DFT results

crystal & symmetry & system & functional & remark & E$_b$ to the dislocation (q = +1, E$_b$ > 0 attractive) [eV] \\
\hline
silicon carbide & F$\bar{4}$3m & H interstitial at the Si-core 30° Shockley partial dislocation, Burgers vector 1/6⟨112⟩, line along ⟨110⟩, glide plane (111), core structure: glide set, with its core atoms paired along the line, one defect per 12.3 Å of line & dielectric-dependent r2SCAN hybrid on r2SCAN geometries & the same calculation in r2SCAN missed its lab check in Si & 1.56 \\